First-principles data

Compound  Symmetry  System  Method  Work function φ [eV]
CuAl2-type FeSn2(101) surface  -  outermost layer Sn, subsurface Fe  DFT (r2SCAN)  4.29
LaRu4Sb12  Im-3  (211) surface, ending in Sb over LaRu2  DFT (r2SCAN)  4.06
HfTi2Ni4Sb4(110) surface  I-42m  outermost layer HfNi2Sb2, subsurface Ni  DFT (r2SCAN)  4.21
SnGe7  P-43m  (111) surface, ending in SnGe3 over Ge  DFT (r2SCAN)  4.75
RuSbTe(010) surface  P2_1  outermost layer Te, subsurface Ru  DFT (r2SCAN)  4.65
Ba6Ga5O  R-3c  (10-14) surface, ending in half a plane of Ba over Ba  DFT (r2SCAN)  2.27
CaPd2Ge2(101) surface  I4/mmm  outermost layer Ca, subsurface Pd  DFT (r2SCAN)  2.44
EuRh2P2(001) surface  I4/mmm  outermost layer P, subsurface 2 Rh  DFT (r2SCAN)  4.88
Zr9S2(001) surface  I4_1/amd  outermost layer half a plane of Zr, subsurface 2 Zr and 2 Zr  DFT (r2SCAN)  3.56
MgTi2(PO4)3(11-26) surface  R-3c  outermost layer O, subsurface O and 4 O  DFT (r2SCAN)  4.66
Ta3W(110) surface  Cmmm  outermost layer TaW, subsurface 2 Ta  DFT (r2SCAN)  4.07
Sr2GaSi3(100) surface  Pmm2  outermost layer SrGaSi, subsurface SrSi2  DFT (r2SCAN)  3.55
SrPt2Ge2(101) surface  P4/nmm  outermost layer PtGe, subsurface PtGe and PtGe  DFT (r2SCAN)  4.86
Cr2C  Pnnm  (110) surface, ending in Cr over Cr and 2 C  DFT (r2SCAN)  4.16
LiGe  I41/a  (101) surface, ending in half a plane of Li over Li, Ge and Ge  DFT (r2SCAN)  3.80
LaSn2(001) surface  Cmmm  outermost layer half a plane of Sn, subsurface La2Sn  DFT (r2SCAN)  3.84